Relaxed structures from a DFT study of atomic I adsorbed on Si-terminated TaSi2(10-12) precovered with 7.9 CH3 per nm²

They can include metastable forms and reference structures, such as a clean host or a free molecule. Learned potentials proposed many of the starting structures, and made any amorphous part.

A slab (C12H36ISi60Ta27), relaxed in rev-vdW-DF2 with the first 45 atoms held:
136
Lattice="14.3049 0 0 -4.6427 10.6756 0 0 0 25" pbc="T T F"
Si 10.787 1.638 6
Si 6.519 2.264 6.038
Si -0.298 5.197 6
Si 9.74 5.822 6.038
Si 2.923 8.755 6
Si -1.344 9.381 6.038
Si 13.721 0.529 6.488
Si 2.636 4.087 6.488
Si 5.857 7.646 6.488
Ta 8.317 0.564 6.88
Si 4.068 1.101 6.86
Ta 11.538 4.123 6.88
Si 7.289 4.66 6.86
Ta 0.454 7.681 6.88
Si 10.509 8.218 6.86
Ta 0.257 3.004 7.31
Ta 3.478 6.563 7.31
Ta 6.698 10.121 7.31
Ta 1.67 0.107 7.74
Ta 4.891 3.665 7.74
Ta 8.112 7.224 7.74
Si 9.069 3.049 7.759
Si -2.015 6.607 7.759
Si 1.205 10.166 7.759
Si 12.182 1.921 8.132
Si 1.098 5.48 8.132
Si 4.319 9.038 8.132
Si 6.761 2.045 8.581
Si 2.493 2.671 8.62
Si 9.981 5.604 8.581
Si 5.714 6.229 8.62
Si -1.103 9.162 8.581
Si 8.935 9.788 8.62
Si 9.695 0.936 9.069
Si -1.389 4.494 9.069
Si 1.831 8.053 9.069
Si 0.042 1.508 9.442
Si 3.263 5.067 9.442
Si 6.483 8.625 9.442
Ta 4.291 0.971 9.461
Ta 7.512 4.53 9.461
Ta 10.733 8.088 9.461
Ta 10.536 3.411 9.891
Ta -0.548 6.97 9.891
Ta 2.672 10.528 9.891
Ta 11.961 0.516 10.289
Si 5.044 3.47 10.295
Si 8.271 6.995 10.313
Ta 4.091 7.612 10.302
Ta 0.861 4.08 10.375
Si -2.782 10.6 10.363
Si 8.167 2.333 10.663
Si 11.402 5.876 10.665
Si 0.32 9.4 10.672
Si 2.754 2.455 11.119
Si 4.925 10.213 11.111
Si 9.109 9.55 11.217
Si 12.765 3.053 11.289
Si 5.946 6.029 11.289
Si 1.661 6.62 11.331
Si 5.638 1.376 11.721
Si -2.201 8.493 11.73
Si 8.816 4.922 11.79
Ta 3.562 4.953 11.924
Ta 6.72 8.553 11.947
Ta 0.303 1.413 12.07
Si 10.33 1.944 12.138
Si -0.777 5.486 12.069
Si 2.5 8.982 12.118
Ta 6.51 3.75 12.374
Ta 9.791 7.3 12.363
Ta 3.264 0.281 12.582
Ta 7.947 0.848 12.721
Ta 11.083 4.457 12.73
Ta -0.005 8.086 12.829
Si 11.975 0.35 12.905
Si 4.446 7.709 12.864
Si 1.36 4.176 13.078
Si -3.793 9.772 13.137
Si 4.179 2.773 13.263
Si 7.427 6.394 13.302
Si 1.086 10.347 13.457
Si 8.8 3.145 13.628
Si -2.17 6.636 13.688
Si 5.207 9.965 13.747
H 3.59 5.418 13.994
Si 1.864 1.993 14.077
H -1.574 3.952 14.115
C 3.887 6.492 14.218
Si 13.355 1.548 14.403
H 9.533 7.65 14.423
H 0.871 6.188 14.548
H 6.225 3.744 14.57
C 9.707 8.777 14.564
H 11.318 2.922 14.724
C 0.943 5.096 14.735
H 2.997 6.909 14.711
C 12.394 3.144 14.812
C 5.233 3.246 14.813
H 8.705 9.163 14.787
H 7.637 0.887 14.858
C 6.74 0.192 14.992
H 4.698 6.397 14.953
H 0.013 4.782 15.221
C 7.271 6.308 15.223
I -1.161 9.538 15.25
H 4.687 4.02 15.374
H 1.772 4.935 15.444
H 5.497 2.427 15.491
C 9.034 3.414 15.53
H 10.348 8.797 15.457
H 2.495 9.958 15.461
H 6.537 5.586 15.604
H 8.249 6.038 15.646
C -2.233 6.397 15.611
H 7.005 7.305 15.601
C 5.381 9.652 15.64
H 6.112 0.72 15.719
H 12.568 3.533 15.827
H 9.58 4.326 15.811
H 9.582 2.547 15.935
H 11.628 5.422 15.856
H 6.377 9.267 15.901
C 1.948 2.157 15.979
H 8.047 3.443 16.017
H 4.635 8.92 15.993
C 13.413 0.741 16.136
H -1.244 6.468 16.086
H -2.877 7.165 16.058
H 2.935 2.567 16.243
H 5.214 10.591 16.192
H 9.543 10.655 16.28
H 12.436 0.293 16.373
H 1.178 2.827 16.383
H 1.853 1.179 16.47
H 13.591 1.54 16.872

A slab (C12H36ISi60Ta27), relaxed in rev-vdW-DF2 with the first 45 atoms held:
136
Lattice="14.3049 0 0 -4.6427 10.6756 0 0 0 25" pbc="T T F"
Si 10.787 1.638 6
Si 6.519 2.264 6.038
Si -0.298 5.197 6
Si 9.74 5.822 6.038
Si 2.923 8.755 6
Si -1.344 9.381 6.038
Si 13.721 0.529 6.488
Si 2.636 4.087 6.488
Si 5.857 7.646 6.488
Ta 8.317 0.564 6.88
Si 4.068 1.101 6.86
Ta 11.538 4.123 6.88
Si 7.289 4.66 6.86
Ta 0.454 7.681 6.88
Si 10.509 8.218 6.86
Ta 0.257 3.004 7.31
Ta 3.478 6.563 7.31
Ta 6.698 10.121 7.31
Ta 1.67 0.107 7.74
Ta 4.891 3.665 7.74
Ta 8.112 7.224 7.74
Si 9.069 3.049 7.759
Si -2.015 6.607 7.759
Si 1.205 10.166 7.759
Si 12.182 1.921 8.132
Si 1.098 5.48 8.132
Si 4.319 9.038 8.132
Si 6.761 2.045 8.581
Si 2.493 2.671 8.62
Si 9.981 5.604 8.581
Si 5.714 6.229 8.62
Si -1.103 9.162 8.581
Si 8.935 9.788 8.62
Si 9.695 0.936 9.069
Si -1.389 4.494 9.069
Si 1.831 8.053 9.069
Si 0.042 1.508 9.442
Si 3.263 5.067 9.442
Si 6.483 8.625 9.442
Ta 4.291 0.971 9.461
Ta 7.512 4.53 9.461
Ta 10.733 8.088 9.461
Ta 10.536 3.411 9.891
Ta -0.548 6.97 9.891
Ta 2.672 10.528 9.891
Ta 11.961 0.516 10.288
Si 5.043 3.47 10.295
Si 8.271 6.995 10.314
Ta 4.091 7.612 10.303
Ta 0.861 4.08 10.375
Si -2.782 10.6 10.363
Si 8.167 2.333 10.663
Si 11.402 5.876 10.666
Si 0.319 9.4 10.672
Si 2.754 2.456 11.119
Si 4.925 10.214 11.111
Si 9.11 9.55 11.217
Si 12.765 3.054 11.289
Si 5.946 6.03 11.29
Si 1.661 6.62 11.33
Si 5.638 1.376 11.721
Si -2.202 8.493 11.73
Si 8.817 4.922 11.79
Ta 3.563 4.954 11.924
Ta 6.72 8.554 11.947
Ta 0.304 1.413 12.07
Si 10.331 1.944 12.139
Si -0.777 5.486 12.07
Si 2.5 8.982 12.118
Ta 6.51 3.751 12.373
Ta 9.791 7.3 12.363
Ta 3.263 0.282 12.583
Ta 7.947 0.848 12.721
Ta 11.084 4.456 12.73
Ta -0.005 8.086 12.829
Si 11.976 0.349 12.903
Si 4.446 7.712 12.866
Si 1.36 4.175 13.076
Si -3.794 9.773 13.138
Si 4.18 2.773 13.263
Si 7.427 6.394 13.302
Si 1.085 10.348 13.458
Si 8.799 3.146 13.627
Si -2.17 6.635 13.689
Si 5.208 9.968 13.746
H 3.589 5.422 13.994
Si 1.864 1.995 14.077
H -1.575 3.943 14.115
C 3.888 6.494 14.221
Si 13.358 1.542 14.405
H 9.534 7.65 14.422
H 0.871 6.189 14.545
H 6.226 3.745 14.569
C 9.707 8.776 14.565
H 11.32 2.914 14.734
C 0.943 5.097 14.733
H 2.998 6.912 14.714
C 12.396 3.137 14.816
C 5.234 3.246 14.813
H 8.704 9.162 14.788
H 7.637 0.885 14.858
C 6.739 0.192 14.993
H 4.699 6.399 14.956
H 0.012 4.784 15.218
C 7.267 6.311 15.224
I -1.162 9.537 15.25
H 4.688 4.021 15.374
H 1.771 4.936 15.442
H 5.5 2.428 15.492
C 9.033 3.426 15.527
H 10.348 8.795 15.457
H 2.494 9.957 15.462
H 6.543 5.579 15.605
C -2.232 6.396 15.612
H 6.985 7.305 15.597
C 5.386 9.669 15.641
H 6.111 0.72 15.72
H 8.248 6.058 15.651
H 12.576 3.528 15.829
H 9.579 4.34 15.802
H 9.581 2.563 15.939
H 11.635 5.418 15.857
H 6.371 9.256 15.901
C 1.947 2.166 15.978
H 8.046 3.458 16.014
H 4.618 8.969 16.01
C 13.424 0.733 16.137
H -1.243 6.473 16.087
H -2.88 7.16 16.06
H 2.929 2.589 16.241
H 5.255 10.622 16.18
H 9.574 10.668 16.282
H 12.459 0.257 16.369
H 1.169 2.829 16.38
H 1.863 1.189 16.474
H 13.577 1.536 16.875

A slab (C12H36ISi60Ta27), relaxed in rev-vdW-DF2 with the first 45 atoms held:
136
Lattice="14.3049 0 0 -4.6427 10.6756 0 0 0 25" pbc="T T F"
Si 10.787 1.638 6
Si 6.519 2.264 6.038
Si -0.298 5.197 6
Si 9.74 5.822 6.038
Si 2.923 8.755 6
Si -1.344 9.381 6.038
Si 13.721 0.529 6.488
Si 2.636 4.087 6.488
Si 5.857 7.646 6.488
Ta 8.317 0.564 6.88
Si 4.068 1.101 6.86
Ta 11.538 4.123 6.88
Si 7.289 4.66 6.86
Ta 0.454 7.681 6.88
Si 10.509 8.218 6.86
Ta 0.257 3.004 7.31
Ta 3.478 6.563 7.31
Ta 6.698 10.121 7.31
Ta 1.67 0.107 7.74
Ta 4.891 3.665 7.74
Ta 8.112 7.224 7.74
Si 9.069 3.049 7.759
Si -2.015 6.607 7.759
Si 1.205 10.166 7.759
Si 12.182 1.921 8.132
Si 1.098 5.48 8.132
Si 4.319 9.038 8.132
Si 6.761 2.045 8.581
Si 2.493 2.671 8.62
Si 9.981 5.604 8.581
Si 5.714 6.229 8.62
Si -1.103 9.162 8.581
Si 8.935 9.788 8.62
Si 9.695 0.936 9.069
Si -1.389 4.494 9.069
Si 1.831 8.053 9.069
Si 0.042 1.508 9.442
Si 3.263 5.067 9.442
Si 6.483 8.625 9.442
Ta 4.291 0.971 9.461
Ta 7.512 4.53 9.461
Ta 10.733 8.088 9.461
Ta 10.536 3.411 9.891
Ta -0.548 6.97 9.891
Ta 2.672 10.528 9.891
Ta 11.962 0.514 10.299
Si 5.059 3.48 10.339
Ta 0.871 4.093 10.263
Si 8.265 6.996 10.316
Ta 4.093 7.62 10.319
Si -2.802 10.554 10.312
Si 8.176 2.342 10.67
Si 11.389 5.873 10.652
Si 0.3 9.421 10.693
Si 4.928 10.226 11.121
Si 2.689 2.458 11.19
Si 1.686 6.68 11.215
Si 9.143 9.58 11.247
Si 12.772 3.059 11.254
Si 5.916 6.008 11.361
Si 5.664 1.388 11.736
Si -2.165 8.502 11.794
Si 8.805 4.943 11.861
Ta 6.748 8.582 11.945
Ta 0.288 1.388 11.967
Ta 3.432 4.974 12.006
Si 10.343 1.927 12.111
Si -0.747 5.455 12.15
Si 2.476 8.989 12.145
Ta 9.816 7.341 12.33
Ta 3.338 0.257 12.367
Ta 6.515 3.741 12.522
Ta 7.954 0.854 12.722
Ta 11.116 4.476 12.732
Si 1.069 3.736 12.806
Si 4.464 7.785 12.892
Ta 0.079 8.013 12.904
Si 12.015 0.377 12.975
Si 4.088 2.756 13.155
Si -3.659 9.9 13.154
Si 7.487 6.486 13.347
Si 1.034 10.345 13.507
Si 8.907 3.108 13.664
Si -2.218 6.688 13.667
Si 1.221 5.787 13.825
Si 5.24 9.993 13.78
H 3.85 5.464 14.102
Si 13.564 1.686 14.309
H 11.527 3.08 14.324
C 4.075 6.56 14.29
H 3.088 0.678 14.51
H -1.252 4.131 14.508
H 9.663 7.821 14.454
C 3.39 1.77 14.65
C 9.944 8.909 14.624
H 7.614 1.012 14.784
C 12.53 3.211 14.81
C 6.135 3.786 14.816
H 4.978 6.508 14.913
H 3.252 6.953 14.902
C 6.716 0.329 14.969
H 2.458 2.243 14.994
H 9.003 9.373 14.953
H 5.243 4.347 15.136
H 6.001 2.768 15.207
C 7.532 6.537 15.268
H 6.97 4.202 15.386
H 4.116 1.726 15.474
C -2.502 6.293 15.538
H -3.641 8.867 15.453
H 2.466 10.14 15.519
C 9.242 3.091 15.564
H 10.976 5.572 15.641
H 8.372 5.927 15.638
H 7.717 7.58 15.557
H 6.104 0.93 15.654
H 10.031 2.346 15.746
H 2.163 4.47 15.746
C 1.424 5.284 15.672
C 5.448 9.701 15.669
H 6.628 6.196 15.785
I -0.061 8.516 15.811
H 12.308 3.284 15.886
H 6.463 9.359 15.919
H 0.732 0.416 15.986
C -0.11 1.117 16.014
H 9.572 4.049 15.99
H -1.597 5.871 15.994
H 4.733 8.948 16.037
H 8.341 2.77 16.106
H 0.461 4.913 16.056
H -2.762 7.191 16.112
H 5.252 10.639 16.213
H 1.731 6.122 16.313
H 0.23 2.03 16.532
H 13.388 0.682 16.624

A slab (C12H36ISi60Ta27), relaxed in rev-vdW-DF2 with the first 45 atoms held:
136
Lattice="14.3049 0 0 -4.6427 10.6756 0 0 0 25" pbc="T T F"
Si 10.787 1.638 6
Si 6.519 2.264 6.038
Si -0.298 5.197 6
Si 9.74 5.822 6.038
Si 2.923 8.755 6
Si -1.344 9.381 6.038
Si 13.721 0.529 6.488
Si 2.636 4.087 6.488
Si 5.857 7.646 6.488
Ta 8.317 0.564 6.88
Si 4.068 1.101 6.86
Ta 11.538 4.123 6.88
Si 7.289 4.66 6.86
Ta 0.454 7.681 6.88
Si 10.509 8.218 6.86
Ta 0.257 3.004 7.31
Ta 3.478 6.563 7.31
Ta 6.698 10.121 7.31
Ta 1.67 0.107 7.74
Ta 4.891 3.665 7.74
Ta 8.112 7.224 7.74
Si 9.069 3.049 7.759
Si -2.015 6.607 7.759
Si 1.205 10.166 7.759
Si 12.182 1.921 8.132
Si 1.098 5.48 8.132
Si 4.319 9.038 8.132
Si 6.761 2.045 8.581
Si 2.493 2.671 8.62
Si 9.981 5.604 8.581
Si 5.714 6.229 8.62
Si -1.103 9.162 8.581
Si 8.935 9.788 8.62
Si 9.695 0.936 9.069
Si -1.389 4.494 9.069
Si 1.831 8.053 9.069
Si 0.042 1.508 9.442
Si 3.263 5.067 9.442
Si 6.483 8.625 9.442
Ta 4.291 0.971 9.461
Ta 7.512 4.53 9.461
Ta 10.733 8.088 9.461
Ta 10.536 3.411 9.891
Ta -0.548 6.97 9.891
Ta 2.672 10.528 9.891
Ta 4.074 7.626 10.248
Si 5.048 3.469 10.291
Ta 0.877 4.091 10.319
Si 8.308 7.033 10.34
Si -2.829 10.546 10.303
Ta 11.972 0.521 10.354
Si 8.177 2.329 10.663
Si 11.41 5.898 10.69
Si 0.328 9.415 10.683
Si 1.684 6.666 11.148
Si 4.912 10.209 11.12
Si 5.898 6.011 11.194
Si 2.687 2.494 11.277
Si 12.785 3.068 11.251
Si 9.089 9.57 11.447
Si 5.681 1.406 11.7
Si 8.857 4.933 11.778
Ta 3.5 4.993 11.939
Si -2.211 8.478 11.863
Ta 0.334 1.398 11.965
Ta 6.639 8.516 11.96
Si 10.347 1.873 12.172
Si -0.722 5.543 12.173
Si 2.52 9.016 12.207
Ta 3.35 0.257 12.289
Ta 6.54 3.8 12.333
Ta 9.775 7.285 12.511
Ta 7.93 0.86 12.734
Ta 11.131 4.468 12.741
Si 4.303 7.426 12.816
Si 1.156 4.155 12.942
Ta 0.14 8.049 12.911
Si 11.973 0.159 13.136
Si 4.194 2.806 13.233
Si 7.279 6.335 13.184
Si -3.562 9.969 13.311
Si 0.969 10.428 13.509
Si 8.869 3.137 13.6
Si 2.117 6.441 13.75
Si 4.927 9.693 13.689
Si -2.164 6.701 13.759
H 11.776 2.692 14.189
Si -0.031 2.541 14.282
H 6.193 4.176 14.392
H -1.709 4.358 14.353
C 6.509 5.257 14.583
C 12.558 3.296 14.689
H 7.647 0.926 14.811
H 5.574 5.733 14.915
C 6.57 0.559 14.964
C 12.193 0.258 15.051
C 3.9 2.671 15.13
C -3.039 9.95 15.147
C 0.314 8.265 15.23
H 2.405 0.024 15.266
H 13.159 0.647 15.383
H 6.051 1.43 15.377
H 2.966 3.192 15.366
H 7.215 5.184 15.418
I 9.069 7.451 15.372
H 7.478 9.896 15.407
H 11.387 0.845 15.515
H 3.836 1.643 15.51
C 9.144 3.398 15.488
H -2.656 8.976 15.466
H 3.384 5.392 15.647
C 2.511 6.056 15.585
C -2.024 6.335 15.65
H 1.276 8.656 15.593
H -0.468 8.943 15.61
C 4.865 9.256 15.562
H 4.709 3.19 15.67
H 0.188 7.307 15.743
H 2.06 10.476 15.748
H 9.92 2.695 15.826
H 12.313 3.338 15.761
H 9.452 4.42 15.758
H -1.085 5.789 15.827
H 5.644 8.525 15.83
H 3.882 8.815 15.789
H -3.869 10.231 15.809
H 8.214 3.163 16.03
H 11.437 5.715 15.98
C 0.648 2.4 16.064
H 1.658 5.562 16.075
H 2.73 6.976 16.145
H 1.578 1.838 16.174
H 4.988 10.152 16.19
H -2.007 7.24 16.269
H 0.801 3.414 16.469
H -0.117 1.918 16.694

A slab (C12H36ISi60Ta27), relaxed in rev-vdW-DF2 with the first 45 atoms held:
136
Lattice="14.3049 0 0 -4.6427 10.6756 0 0 0 25" pbc="T T F"
Si 10.787 1.638 6
Si 6.519 2.264 6.038
Si -0.298 5.197 6
Si 9.74 5.822 6.038
Si 2.923 8.755 6
Si -1.344 9.381 6.038
Si 13.721 0.529 6.488
Si 2.636 4.087 6.488
Si 5.857 7.646 6.488
Ta 8.317 0.564 6.88
Si 4.068 1.101 6.86
Ta 11.538 4.123 6.88
Si 7.289 4.66 6.86
Ta 0.454 7.681 6.88
Si 10.509 8.218 6.86
Ta 0.257 3.004 7.31
Ta 3.478 6.563 7.31
Ta 6.698 10.121 7.31
Ta 1.67 0.107 7.74
Ta 4.891 3.665 7.74
Ta 8.112 7.224 7.74
Si 9.069 3.049 7.759
Si -2.015 6.607 7.759
Si 1.205 10.166 7.759
Si 12.182 1.921 8.132
Si 1.098 5.48 8.132
Si 4.319 9.038 8.132
Si 6.761 2.045 8.581
Si 2.493 2.671 8.62
Si 9.981 5.604 8.581
Si 5.714 6.229 8.62
Si -1.103 9.162 8.581
Si 8.935 9.788 8.62
Si 9.695 0.936 9.069
Si -1.389 4.494 9.069
Si 1.831 8.053 9.069
Si 0.042 1.508 9.442
Si 3.263 5.067 9.442
Si 6.483 8.625 9.442
Ta 4.291 0.971 9.461
Ta 7.512 4.53 9.461
Ta 10.733 8.088 9.461
Ta 10.536 3.411 9.891
Ta -0.548 6.97 9.891
Ta 2.672 10.528 9.891
Ta 11.962 0.514 10.3
Si 5.059 3.48 10.339
Ta 0.871 4.093 10.263
Si 8.265 6.995 10.316
Ta 4.093 7.62 10.319
Si -2.802 10.554 10.312
Si 8.176 2.342 10.67
Si 11.389 5.873 10.652
Si 0.3 9.421 10.694
Si 4.928 10.226 11.121
Si 2.689 2.458 11.19
Si 1.686 6.68 11.215
Si 9.142 9.58 11.247
Si 12.772 3.059 11.254
Si 5.916 6.007 11.36
Si 5.664 1.388 11.736
Si -2.165 8.502 11.794
Si 8.805 4.943 11.861
Ta 6.748 8.581 11.946
Ta 0.288 1.388 11.967
Ta 3.432 4.974 12.007
Si 10.343 1.927 12.111
Si 2.477 8.99 12.145
Si -0.746 5.455 12.15
Ta 9.816 7.341 12.329
Ta 3.337 0.257 12.366
Ta 6.515 3.741 12.522
Ta 7.954 0.855 12.722
Ta 11.115 4.477 12.732
Si 1.069 3.736 12.805
Si 4.464 7.784 12.892
Ta 0.079 8.013 12.904
Si 12.014 0.376 12.976
Si 4.088 2.756 13.155
Si -3.658 9.9 13.154
Si 7.489 6.485 13.347
Si 1.034 10.346 13.507
Si 8.907 3.108 13.664
Si -2.218 6.688 13.666
Si 1.222 5.787 13.825
Si 5.238 9.992 13.779
H 3.851 5.465 14.104
Si 13.563 1.685 14.309
H 11.526 3.081 14.324
C 4.075 6.562 14.291
H 3.088 0.678 14.509
H -1.252 4.131 14.509
H 9.667 7.821 14.454
C 3.388 1.769 14.65
C 9.945 8.91 14.624
H 7.614 1.013 14.784
C 12.529 3.211 14.81
C 6.134 3.786 14.816
H 4.977 6.511 14.916
H 3.25 6.955 14.902
C 6.714 0.332 14.969
H 2.456 2.242 14.993
H 9.003 9.372 14.952
H 5.243 4.349 15.135
H 5.996 2.769 15.207
C 7.542 6.526 15.268
H 6.969 4.2 15.387
H 4.114 1.725 15.474
C -2.502 6.295 15.538
H -3.641 8.869 15.454
H 2.461 10.143 15.521
C 9.244 3.087 15.564
H 10.973 5.576 15.642
H 8.368 5.895 15.631
H 7.754 7.563 15.562
H 6.102 0.935 15.652
H 10.028 2.337 15.743
H 2.159 4.465 15.746
C 1.423 5.282 15.672
C 5.443 9.692 15.667
H 6.631 6.205 15.786
I -0.058 8.515 15.812
H 12.307 3.284 15.886
H 6.414 9.236 15.907
H 0.733 0.419 15.986
C -0.113 1.115 16.015
H 9.582 4.042 15.991
H -1.598 5.87 15.993
H 4.65 9.029 16.049
H 8.341 2.772 16.106
H 0.459 4.916 16.057
H -2.758 7.194 16.112
H 5.363 10.65 16.205
H 1.734 6.119 16.313
H 0.22 2.028 16.538
H 13.385 0.672 16.62

A slab (C12H36Si60Ta27), relaxed in rev-vdW-DF2 with the first 45 atoms held:
135
Lattice="14.3049 0 0 -4.6427 10.6756 0 0 0 25" pbc="T T F"
Si 10.787 1.638 6
Si 6.519 2.264 6.038
Si -0.298 5.197 6
Si 9.74 5.822 6.038
Si 2.923 8.755 6
Si -1.344 9.381 6.038
Si 13.721 0.529 6.488
Si 2.636 4.087 6.488
Si 5.857 7.646 6.488
Ta 8.317 0.564 6.88
Si 4.068 1.101 6.86
Ta 11.538 4.123 6.88
Si 7.289 4.66 6.86
Ta 0.454 7.681 6.88
Si 10.509 8.218 6.86
Ta 0.257 3.004 7.31
Ta 3.478 6.563 7.31
Ta 6.698 10.121 7.31
Ta 1.67 0.107 7.74
Ta 4.891 3.665 7.74
Ta 8.112 7.224 7.74
Si 9.069 3.049 7.759
Si -2.015 6.607 7.759
Si 1.205 10.166 7.759
Si 12.182 1.921 8.132
Si 1.098 5.48 8.132
Si 4.319 9.038 8.132
Si 6.761 2.045 8.581
Si 2.493 2.671 8.62
Si 9.981 5.604 8.581
Si 5.714 6.229 8.62
Si -1.103 9.162 8.581
Si 8.935 9.788 8.62
Si 9.695 0.936 9.069
Si -1.389 4.494 9.069
Si 1.831 8.053 9.069
Si 0.042 1.508 9.442
Si 3.263 5.067 9.442
Si 6.483 8.625 9.442
Ta 4.291 0.971 9.461
Ta 7.512 4.53 9.461
Ta 10.733 8.088 9.461
Ta 10.536 3.411 9.891
Ta -0.548 6.97 9.891
Ta 2.672 10.528 9.891
Ta 11.951 0.515 10.335
Si 5.054 3.47 10.3
Ta 0.879 4.092 10.315
Si 8.275 7.005 10.292
Ta 4.079 7.628 10.256
Si -2.813 10.558 10.298
Si 8.181 2.325 10.669
Si 11.421 5.887 10.668
Si 0.325 9.423 10.693
Si 1.684 6.664 11.147
Si 4.923 10.208 11.132
Si 5.916 6.038 11.242
Si 2.694 2.502 11.29
Si 12.786 3.077 11.258
Si 9.132 9.589 11.314
Si 5.671 1.404 11.722
Si 8.864 4.926 11.762
Si -2.196 8.497 11.863
Ta 0.326 1.406 11.973
Ta 3.51 5 11.951
Ta 6.706 8.552 11.991
Si 10.369 1.889 12.149
Si -0.734 5.552 12.184
Si 2.529 9.012 12.223
Ta 3.32 0.26 12.312
Ta 6.55 3.811 12.346
Ta 9.771 7.312 12.315
Ta 7.933 0.85 12.743
Ta 11.127 4.484 12.736
Si 4.323 7.399 12.826
Si 1.157 4.164 12.934
Ta 0.13 8.032 12.918
Si 12.253 0.322 13.05
Si 4.199 2.823 13.246
Si 7.401 6.357 13.179
Si -3.684 9.933 13.259
Si 0.955 10.415 13.521
Si 8.886 3.122 13.598
Si -2.277 6.756 13.71
Si 4.863 9.627 13.701
Si 2.119 6.458 13.756
Si -0.048 2.578 14.266
H 11.766 2.84 14.261
H -1.675 4.47 14.446
H 6.318 4.279 14.491
C 6.668 5.349 14.649
H 7.638 0.906 14.826
C 12.591 3.402 14.753
C 12.006 0.353 14.97
C 6.572 0.508 14.985
H 5.762 5.869 14.999
C 3.902 2.626 15.136
C -3.914 9.5 15.108
H 11.004 0.725 15.224
C 0.182 8.174 15.239
H 9.857 8.556 15.296
H 7.447 9.992 15.323
H 6.044 1.35 15.443
H 3.009 3.201 15.404
H 12.744 0.958 15.508
H 3.767 1.588 15.47
C 9.187 3.391 15.486
H 7.402 5.279 15.463
C 2.49 6.044 15.591
C -2.433 6.62 15.633
H -0.621 8.851 15.579
C 4.79 9.191 15.582
H -2.92 9.441 15.577
H -4.469 10.31 15.594
H 4.752 3.064 15.685
H 3.398 5.427 15.661
H 0.02 7.204 15.729
H 1.12 8.565 15.66
H 2.089 10.395 15.734
H 9.935 2.657 15.822
H 12.371 3.408 15.832
H 9.554 4.393 15.754
H 3.83 8.701 15.802
H 10.864 6.252 15.877
H 5.599 8.494 15.853
H 1.557 1.564 15.971
C 0.697 2.24 15.991
H 8.254 3.201 16.04
H 1.649 5.489 16.036
H -1.698 5.901 16.023
H 2.637 6.956 16.188
H -2.269 7.567 16.157
H 4.87 10.087 16.215
H 1.005 3.187 16.463
H -0.072 1.797 16.644
